DFT results

PbP6N12H4 [Fmm2]; r²SCAN; average Bader charge of Pb 1.44 e; average Bader charge of P 3.66 e; average Bader charge of N -2.10 e; average Bader charge of H 0.45 e
LaNiCuZn [R3m]; r²SCAN; average Bader charge of La 1.37 e; average Bader charge of Ni -0.70 e; average Bader charge of Cu -0.56 e; average Bader charge of Zn -0.12 e
LiPtRhO4 [Imma]; r²SCAN; average Bader charge of Li 0.91 e; average Bader charge of Pt 1.57 e; average Bader charge of Rh 1.37 e; average Bader charge of O -0.96 e
Ag2HgSnTe4 [I-42m]; r2SCAN+rVV10; average Bader charge of Ag 0.12 e; average Bader charge of Hg 0.18 e; average Bader charge of Sn 0.81 e; average Bader charge of Te -0.31 e
YNi3Si2 [C2/m]; r²SCAN; average Bader charge of Y 1.72 e; average Bader charge of Ni -0.51 e; average Bader charge of Si -0.10 e
SrThS3 [Pnma]; r2SCAN+rVV10; average Bader charge of Sr 1.54 e; average Bader charge of Th 2.36 e; average Bader charge of S -1.30 e
KBCF6 [P21/c]; r²SCAN; average Bader charge of K 0.93 e; average Bader charge of B 2.42 e; average Bader charge of C 1.27 e; average Bader charge of F -0.77 e
Hg2TeO5 [Pna21]; r²SCAN; average Bader charge of Hg 1.13 e; average Bader charge of Te 3.39 e; average Bader charge of O -1.13 e
La6PdAu [I4/mmm]; r²SCAN; average Bader charge of La 0.50 e; average Bader charge of Pd -1.49 e; average Bader charge of Au -1.53 e
Li2AgSn [Fm-3m]; r²SCAN; average Bader charge of Li 0.85 e; average Bader charge of Ag -0.71 e; average Bader charge of Sn -0.98 e
Y6As2P3Se [C2/m]; r²SCAN; average Bader charge of Y 1.83 e; average Bader charge of As -1.85 e; average Bader charge of P -1.94 e; average Bader charge of Se -1.48 e
FeGe2 [I4/mcm]; r²SCAN; average Bader charge of Fe 0.07 e; average Bader charge of Ge -0.03 e